Computed values

Ga7InCa2 (P-4m2) was studied in r2SCAN, where its ΔE_f equals -0.39 eV atom⁻¹.

MnY2LiS5 (Cmc21) was studied in r2SCAN, where its ΔE_f equals -1.83 eV atom⁻¹.

Fe5As (C2/m) was studied in r2SCAN, where its ΔE_f equals 0.00 eV atom⁻¹.

Within r2SCAN, In5Ir2 (C2/c) is found to have a ΔE_f of -0.26 eV atom⁻¹.

Within r2SCAN, Ir3NpCa2 (R-3m) is found to have a ΔE_f of -0.59 eV atom⁻¹.

V2FeBaNa2O8 (C2/m) was studied in r2SCAN+U, where its ΔE_f equals -2.47 eV atom⁻¹.

Within r2SCAN+rVV10, HoNa3I6 (C2) is found to have a ΔE_f of -1.52 eV atom⁻¹.

Within r2SCAN+rVV10, C16H16N2O4S (P21) is found to have a ΔE_f of -0.10 eV atom⁻¹.

Within r2SCAN, K2Y(CO3)(PO4) (P21/m) is found to have a ΔE_f of -2.56 eV atom⁻¹.

Fe2ZrSc (Fm-3m) was studied in r2SCAN, where its ΔE_f equals 0.04 eV atom⁻¹.

Pu2PaCs3S6 (C2/m) was studied in r2SCAN+rVV10, where its ΔE_f equals -1.90 eV atom⁻¹.

InMgAgSe3 (Cm) was studied in r2SCAN+rVV10, where its ΔE_f equals -0.80 eV atom⁻¹.

Al2Mg3Sr (C2/m) was studied in r2SCAN, where its ΔE_f equals -0.11 eV atom⁻¹.

Within r2SCAN, PdTi4Se8 (R-3m) is found to have a ΔE_f of -1.13 eV atom⁻¹.

Sn8AgSr4 (Pmm2) was studied in r2SCAN, where its ΔE_f equals -0.45 eV atom⁻¹.

Within r2SCAN, Bi2KSbO6 (R3) is found to have a ΔE_f of -1.46 eV atom⁻¹.